Computed values

ωB97M-V//PBE0-D3(BJ) predicts that the gas-phase reaction In(SiMe3)Cl2 → InCl2 + SiMe3 (remark: not checked against measurements) has a bond dissociation enthalpy (BDE) at 298 K of 281.7 kJ mol⁻¹, a ΔGr at 298 K and 1 bar of 235 kJ mol⁻¹, a ΔGr at 500 K and 1 bar of 201 kJ mol⁻¹ and a ΔGr at 700 K and 1 bar of 167 kJ mol⁻¹. PBE0-D3(BJ) predicts that the gas-phase reaction HfCl3(NMe2) → HfCl2(NMe2) + Cl (remark: not checked against measurements) has a bond dissociation enthalpy (BDE) at 298 K of 506.5 kJ mol⁻¹ and a ΔS of reaction at T = 298 K and p = 1 bar of 132 J/(mol K). ωB97M-V//PBE0-D3(BJ) gives the gas-phase reaction GaH2(CF3) → GaH(CF3) + H (remark: not checked against measurements) a bond dissociation enthalpy (BDE) at 298 K of 336.8 kJ mol⁻¹, a ΔGr at 298 K and 1 bar of 302 kJ mol⁻¹, a ΔGr at 500 K and 1 bar of 278 kJ mol⁻¹ and a ΔGr at 700 K and 1 bar of 253 kJ mol⁻¹. ωB97M-V//PBE0-D3(BJ) predicts that the gas-phase reaction Hf(NMe2)3(NC4H8) → Hf(NMe2)3 + NC4H8 (NC4H8: pyrrolidino) (remark: not checked against measurements) has a bond dissociation enthalpy (BDE) at 298 K of 390.3 kJ mol⁻¹, a ΔGr at 298 K and 1 bar of 338 kJ mol⁻¹, a ΔGr at 500 K and 1 bar of 298 kJ mol⁻¹ and a ΔGr at 700 K and 1 bar of 259 kJ mol⁻¹. PBE0-D3(BJ) gives the gas-phase reaction SiMe3(OtBu) → SiMe3 + OtBu (remark: not checked against measurements) a bond dissociation enthalpy (BDE) at 298 K of 463.0 kJ mol⁻¹ and a ΔS of reaction at T = 298 K and p = 1 bar of 186 J/(mol K). CCSD(T)//PBE0-D3(BJ) gives the gas-phase reaction BH2(tBu) → BH2 + tBu (remark: not checked against measurements) a bond dissociation enthalpy (BDE) at 298 K of 399.9 kJ mol⁻¹. ωB97M-V//PBE0-D3(BJ) predicts that the gas-phase reaction BiCl2(NEtMe) → BiCl2 + NEtMe (remark: not checked against measurements) has a bond dissociation enthalpy (BDE) at 298 K of 181.5 kJ mol⁻¹, a ΔGr at 298 K and 1 bar of 125 kJ mol⁻¹, a ΔGr at 500 K and 1 bar of 86 kJ mol⁻¹ and a ΔGr at 700 K and 1 bar of 47 kJ mol⁻¹. r2SCAN-D4//PBE0-D3(BJ) gives the gas-phase reaction SbCl3(OMe2) → SbCl3 + Me2O (remark: not checked against measurements; a ligand is only loosely held) a bond dissociation enthalpy (BDE) at 298 K of 34.0 kJ mol⁻¹.